Task: estimate the SCAN+rVV10 result for F6GaV in R-3.
Answer: highest spin magnetic moment among all atomic sites 1.853 μB